KAsF6 (R-3), -1.5% uniaxial strain along [0001]; GLLB-SC; computed band gap 9.46 eV